DFT results

| formula | symmetry | system | method | remark | result |
|---|---|---|---|---|---|
| TiBr2 | Fm-3m | - | PBE | - | highest spin moment of any atom 1.634 μB |
| Be15 Co8 Zr6 | No. 225 | - | PBE | - | highest spin moment of any atom 0.000 μB |
| Mn3 O6 Sr1 | No. 12 | - | PBE+U | - | highest spin moment of any atom 3.810 μB |
| Cr1 F10 Mg2 Mn1 | No. 14 | - | r2SCAN | - | highest spin moment of any atom 3.750 μB |
| Cs2 F6 Mg1 Ni1 | No. 123 | - | PBE+U | - | highest spin moment of any atom 1.840 μB |
| Co4 Nb3 Si7 | No. 63 | - | PBE | - | highest spin moment of any atom 0.000 μB |
| Al1 Co2 O4 | No. 74 | - | r2SCAN | not the ground state; doubtful: two programs disagree under PBEsol | highest spin moment of any atom 2.596 μB |
| B2 Fe2 O7 Sr1 | No. 155 | - | r2SCAN | - | highest spin moment of any atom 3.980 μB |
| KCo2Nb3O10 | P4/mmm | - | PBE+U | - | highest spin moment of any atom 2.740 μB |
| NiCrO4 | Cmcm | - | PBE | - | highest spin moment of any atom 1.483 μB |
| Mn1 Te2 Zn1 | No. 8 | - | HSE06 | - | highest spin moment of any atom 4.395 μB |
| CaFeOS | Cmc21 | -1.5% biaxial strain in the (001) plane | vdW-DF-cx | - | highest spin moment of any atom 2.942 μB |
| Fe1 Li1 Mn1 O4 | No. 74 | - | PBE+U | - | highest spin moment of any atom 4.270 μB |
| Ba1 Cu1 F6 V1 | No. 163 | - | PBE+U | - | highest spin moment of any atom 1.980 μB |
| EuBi2Al2O7 | R32 | - | PBE+U | - | highest spin moment of any atom 6.720 μB |
| O2 V1 | No. 62 | - | PBE | - | highest spin moment of any atom 1.049 μB; structural energy difference relative to the I4/m form -66.19 meV atom⁻¹ |